monoclinic hafnium oxide (P2$_1$/c, monoclinic), Lu-on-Hf substitution complexed with a Ti-on-Hf substitution, charge 0, spin 1/2, about C1 symmetry, nucleus: O with 1 Ti at 1.82 Å, 1 Hf at 2.19 Å and 1 Lu at 2.24 Å, 2.58 Å from the atom with the most spin | PBEsol on HSE06 geometries | ¹⁷O Fermi contact term: -8.28 MHz | ¹⁷O dipolar hyperfine coupling T (A∥ = a$_{iso}$ + 2T): -17.0 MHz | integrated spin magnetization in the atom's Voronoi volume: 0.111 electrons
alpha-alumina (R-3c, rhombohedral), Cl-on-O substitution complexed with the O self-interstitial, charge 0, spin 1/2, about C1 symmetry, nucleus: O with 4 Al at 1.82 to 2.02 Å, 3.95 Å from the atom with the most spin | HSE06 hybrid DFT (remark: this charge is never the stable one) | ¹⁷O Fermi contact term: -27.0 MHz | ¹⁷O dipolar hyperfine coupling T (A∥ = a$_{iso}$ + 2T): -6.32 MHz | ¹⁷O C$_Q$: 2.22 MHz | quadrupolar asymmetry parameter η$_Q$: 0.29 | integrated spin magnetization in the atom's Voronoi volume: 0.035 electrons | atomic s spin population ρ$_s$ (PAW sphere): 0.003 electrons
monoclinic zirconia (P2$_1$/c, monoclinic), Al-on-Zr substitution complexed with a Hf-on-Zr substitution, charge 0, spin 1/2, about C1 symmetry, nucleus: O with 3 Zr at 2.03 to 2.18 Å, 2.97 Å from the atom with the most spin | DD-PBE0 on HSE06 geometries (remark: a lower, rearranged state exists) | ¹⁷O Fermi contact term: -3.13 MHz | ¹⁷O dipolar hyperfine coupling T (A∥ = a$_{iso}$ + 2T): -3.86 MHz | ¹⁷O C$_Q$: -0.93 MHz | integrated spin magnetization in the atom's Voronoi volume: 0.021 electrons